First-principles data

With ωB97X-D3(BJ), we obtain for the product complex of the gas-phase ligand exchange Mo(CH2CHCH2)Cp(CO)2 + TiCl4 → MoCpCl(CO)2 + Ti(CH2CHCH2)Cl3 (singlet state) a Ti–C distance (bond formed in the reaction) of 2.09 Å and a Mayer bond order of the new Ti–C bond made by the reaction of 1.69.
Calculations on the transition state for the gas-phase ligand-exchange reaction Ti(CH3)Cl3 + BCl3 → TiCl4 + BCl2CH3 (singlet reaction channel) with ωB97X-D3(BJ) yield an interatomic distance R(Ti-C) of the cleaving bond of 2.14 Å, a bond order (Mayer) of the Ti–C bond undergoing cleavage of 0.98, an interatomic distance R(B-Cl) of the cleaving bond of 1.77 Å, a bond order (Mayer) of the B–Cl bond undergoing cleavage of 1.20, a r(Ti–Cl) for the bond being formed of 2.80 Å and a Mayer bond order of the forming Ti-Cl bond of 0.25.
With ωB97X-D3(BJ), we obtain for the transition state for the gas-phase ligand-exchange reaction Co(CH2CHCH2)(CO)3 + TiCl4 → CoCl(CO)3 + Ti(CH2CHCH2)Cl3 (elementary step 2/2, S = 1 spin surface) a Ti–C distance (bond formed in the reaction) of 2.14 Å and a Mayer bond order of the new Ti–C bond made by the reaction of 1.04.
With ωB97X-D3(BJ), we obtain for the gas-phase silylation Ti(CH3)2Cp2 + SiH4 → Ti(SiH3)(CH3)Cp2 + CH4 a Ti–C interatomic distance for the bond that reacts in the first reactant of 2.14 Å, a Mayer bond order (MBO) of the reactive Ti–C bond in the first reactant of 1.11, a q_Hirshfeld(Ti) in the first reactant of 0.34 e, a R_H–Si (reacting bond in reactant 2) of 1.48 Å and a MBO(H–Si) for the reacting bond in the second reactant of 0.96.